DFT results

Crystal; Symmetry; System; Functional; Remark; Result
BaSb2O6; P-31m; K at the Ba position; r2SCAN with HSE06 band edges; -; "ZPL position for electron capture by a center of charge 0 3.55 eV; dFC (electron capture, initial charge state 0) 1.23 eV; mean phonon energy ħω for electron capture at q = 0 55 meV; lower limit of the Huang-Rhys parameter for electron capture at q = 0 22.3; classical electron capture barrier ΔEb (initial charge 0) 1.09 eV; PL peak position for radiative electron capture by the 0 charge state 2.32 eV"
ZrO2; P42/nmc; Ir at the Zr position; HSE06; -; "zero-phonon line (ZPL) for hole capture at q = -1 3.24 eV; Franck–Condon relaxation energy on hole trapping by the -1 charge state 0.88 eV; average phonon energy for hole capture in charge state -1 77 meV; classical hole capture barrier from the configuration coordinate diagram (initial charge -1) 1.59 eV; luminescence band maximum for radiative capture of a hole by the defect with charge -1 2.36 eV; spectral width of the emission at room temperature (h⁺ capture, initial q = -1) 0.64 eV"
C20H10BF2N3S4; P-1; Cl at the F position, Wyckoff 2i, x = 0.09, y = 0.82, z = 0.14, at equilibrium with the decomposition phases; r2SCAN+rVV10 with HSE06 band edges; -; E_f(q = 0, EF = E_VBM) 1.08 eV
Sr2Bi2O2Se3; C2/m; Ni on Bi's site; HSE06; further charges may be stable; "transition level ε(2-/-) measured from the VBM 1.55 eV; transition level ε(2-/-) measured down from the CBM 0.14 eV"
stannite-type Cu2ZnSiTe4; -; -; r2SCAN+rVV10; -; "nearest-neighbour Cu–Te distance 2.54 Å; nearest-neighbour Si–Te distance 2.55 Å; nearest-neighbour Zn–Te distance 2.66 Å"
Sr2Ir(OH)8(010) surface; P21/c; H termination above O; r²SCAN; -; displacement of surface hydrogen atoms away from the middle of the slab 0.41 Å
Au2(SeO3)2(SeO4); Cmc21; -; r2SCAN+rVV10; -; atomic volume 14.5 Å³ per atom
monoclinic HfO2; -; Sc at the Hf position neighboring an O vacancy defect; HSE06; the host may rearrange around Sc_Hf(+1); complex binding energy for Fermi level at the host's own trapped hole's level (positive if bound) 0.42 eV
AgCu2AsS4(001) surface; I-42m; a half layer of Cu termination above 2 S; r²SCAN; -; displacement of surface copper atoms away from the middle of the slab -1.05 Å
NaErS2; R-3m; Ho at the Na position, Δμ at the growth limit of lowest defect ΔHf; r2SCAN with HSE06 band edges; further charges may be stable; "E_f(q = +2, EF = E_VBM) -5.21 eV; E_f(q = +1, EF = E_VBM) -2.16 eV; E_f(q = 0, EF = E_VBM) 1.04 eV"
quartz (SiO2); P3221; As at the Si position neighboring a native O interstitial; HSE06; "the host may rearrange around As_Si–O_i(-3); As_Si–O_i(-3) may not be converged"; complex binding energy for n-type limit, EF = Ec (positive if bound) -0.96 eV
YCo3O6; C2/m; antisite Co on the Y sublattice, in equilibrium with the host's decomposition products; r2SCAN with HSE06 band edges; further charges may be stable; formation energy with the Fermi level at midgap 1.40 eV
Ni2Mn3O8(100) surface; C2/m; Ni termination above 4 O, from the bulk band edges; r2SCAN+U; -; CBM depth below vacuum 4.01 eV
Sc3ZnAl3Ge2(10-10) surface; P-62m; Sc termination above Ge; r²SCAN; -; specific surface energy 1.22 J/m²
BaSi(PO4)2; C2/m; native Ba interstitial; HSE06; further charges may be stable; "transition level ε(0/2+) measured from the VBM 5.22 eV; transition level ε(0/2+) measured down from the CBM 2.17 eV"
Ca3GaO(210) surface; Pm-3m; a half layer of Ca2O termination above CaGa; r²SCAN; -; "surface energy averaged over both terminations 0.96 J/m²; directionally averaged mean tensile surface stress f 0.4 N/m"